DFT results

1. AuRh2Sc4 [R-3m, rhombohedral]: DFT (r2SCAN) interband ε2 (3 eV) 9.5, interband ε2 (5 eV) 11
2. ZrRhIrZn [F-43m]: DFT (r2SCAN) interband ε2 (0.5 eV) 74, interband ε2 (0.75 eV) 61, interband ε2 (1 eV) 47, interband ε2 (1.25 eV) 38, interband ε2 (1.5 eV) 34, interband ε2 (2 eV) 14
3. AgScZr2 [Pmma, orthorhombic]: DFT (r2SCAN) interband ε2 (3 eV) 12, interband ε2 (5 eV) 7.0
4. Nb12Sn3Zn [Pmmm, orthorhombic]: DFT (r2SCAN) interband ε2 (3 eV) 20, interband ε2 (5 eV) 9.9
5. BCaNNi [P4/nmm, tetragonal]: DFT (r2SCAN) interband ε2 (0.5 eV) 6.1, interband ε2 (0.75 eV) 1.6, interband ε2 (1 eV) 4.6, interband ε2 (1.25 eV) 7.2, interband ε2 (1.5 eV) 11, interband ε2 (2 eV) 12
6. Ag2Au5Sb [Cmmm]: DFT (r2SCAN) interband ε2 (0.5 eV) 118, interband ε2 (0.75 eV) 83, interband ε2 (1 eV) 50, interband ε2 (1.25 eV) 32, interband ε2 (1.5 eV) 22, interband ε2 (2 eV) 13
7. MoRh9Sc2 [P4/mmm, tetragonal]: DFT (r2SCAN) interband ε2 (0.5 eV) 75, interband ε2 (0.75 eV) 63, interband ε2 (1 eV) 65, interband ε2 (1.25 eV) 61, interband ε2 (1.5 eV) 50, interband ε2 (2 eV) 36
8. Fe3GaRh4 [P4/mmm, tetragonal]: DFT (r2SCAN) interband ε2 (0.5 eV) 23, interband ε2 (0.75 eV) 19, interband ε2 (1 eV) 19, interband ε2 (1.25 eV) 25, interband ε2 (1.5 eV) 28, interband ε2 (2 eV) 27
9. IrOsP2Rb [I-4m2, tetragonal]: DFT (r2SCAN) interband ε2 (3 eV) 12, interband ε2 (5 eV) 4.9
10. IrNbPtTa [Pmmm, orthorhombic]: DFT (r2SCAN) interband ε2 (3 eV) 19, interband ε2 (5 eV) 12
11. Pd3S8 [R-3, rhombohedral]: DFT (r2SCAN) interband ε2 (0.5 eV) 57, interband ε2 (0.75 eV) 31, interband ε2 (1 eV) 22, interband ε2 (1.25 eV) 22, interband ε2 (1.5 eV) 12, interband ε2 (2 eV) 4.9
12. Co3Sc2Sn [P63/mmc, hexagonal]: DFT (r2SCAN) interband ε2 (3 eV) 12, interband ε2 (5 eV) 7.8
13. Cu15Sr2Zn2 [R-3m, rhombohedral]: DFT (r2SCAN) interband ε2 (3 eV) 8.3, interband ε2 (5 eV) 4.3
14. Ru2Te2Y5 [Cmce, orthorhombic]: r2SCAN+rVV10 interband ε2 (0.5 eV) 44, interband ε2 (0.75 eV) 33, interband ε2 (1 eV) 26, interband ε2 (1.25 eV) 18, interband ε2 (1.5 eV) 15, interband ε2 (2 eV) 15
15. Mg6PtCu2 [Immm]: DFT (r2SCAN) interband ε2 (0.5 eV) 133, interband ε2 (0.75 eV) 95, interband ε2 (1 eV) 54, interband ε2 (1.25 eV) 34, interband ε2 (1.5 eV) 23, interband ε2 (2 eV) 13
16. AlCo4Y [F-43m, cubic]: DFT (r2SCAN) interband ε2 (0.5 eV) 112, interband ε2 (0.75 eV) 76, interband ε2 (1 eV) 33, interband ε2 (1.25 eV) 25, interband ε2 (1.5 eV) 23, interband ε2 (2 eV) 23
17. Au6InSc2 [C2/m, monoclinic]: DFT (r2SCAN) interband ε2 (0.5 eV) 66, interband ε2 (0.75 eV) 43, interband ε2 (1 eV) 31, interband ε2 (1.25 eV) 28, interband ε2 (1.5 eV) 23, interband ε2 (2 eV) 18
18. GeS3Ta [Pnma, orthorhombic]: r2SCAN+rVV10 interband ε2 (0.5 eV) 0.62, interband ε2 (0.75 eV) 2.2, interband ε2 (1 eV) 4.1, interband ε2 (1.25 eV) 6.2, interband ε2 (1.5 eV) 14, interband ε2 (2 eV) 6.3
19. Eu2O7Ta2 [Cmcm, orthorhombic]: DFT (r2SCAN) interband ε2 (0.5 eV) 6.3, interband ε2 (0.75 eV) 8.3, interband ε2 (1 eV) 3.6, interband ε2 (1.25 eV) 2.8, interband ε2 (1.5 eV) 1.5, interband ε2 (2 eV) 1.3
20. AuS2TeY4 [P2/m, monoclinic]: DFT (r2SCAN) interband ε2 (3 eV) 4.3, interband ε2 (5 eV) 6.2
21. GaGeLi [P63mc, hexagonal]: DFT (r2SCAN) interband ε2 (3 eV) 32, interband ε2 (5 eV) 8.6
22. Ba3Bi3Ge2 [C2/m, monoclinic]: r2SCAN+rVV10 interband ε2 (3 eV) 9.7, interband ε2 (5 eV) 7.0
23. CaCuF6 [R-3m]: DFT (r2SCAN) interband ε2 (3 eV) 3.4, interband ε2 (5 eV) 1.3
24. LaMgNiCd [Cmc21]: DFT (r2SCAN) interband ε2 (0.5 eV) 42, interband ε2 (0.75 eV) 36, interband ε2 (1 eV) 27, interband ε2 (1.25 eV) 25, interband ε2 (1.5 eV) 20, interband ε2 (2 eV) 27